Computed values

When tetragonal Ti2NiRuSb2 [I-42d] is calculated with r²SCAN (remark: signs depend on the cell's orientation), the ionic Pockels tensor component r63^ion is 1.13 pm/V and the ionic Pockels tensor component r41^ion is 1.00 pm/V.
We ran r²SCAN on orthorhombic NaLa(CO3)2 [Pmc2_1] (remark: signs depend on the cell's orientation) and found that its ionic Pockels tensor component r42^ion is 2.25 pm/V, its ionic Pockels tensor component r23^ion is 2.01 pm/V, its ionic Pockels tensor component r51^ion is -0.50 pm/V, its ionic Pockels tensor component r13^ion is -0.22 pm/V and its ionic Pockels tensor component r33^ion is -0.38 pm/V.
When half-Heusler ZrPdSn is calculated with r²SCAN (remark: signs depend on the cell's orientation), the ionic Pockels tensor component r41^ion is -0.67 pm/V.
When Ga2AlSb3 [I-4m2] is calculated with r²SCAN and r²SCAN+rVV10 (remark: signs depend on the cell's orientation), the ionic Pockels tensor component r13^ion is 0.87 pm/V and the ionic Pockels tensor component r51^ion is 0.89 pm/V.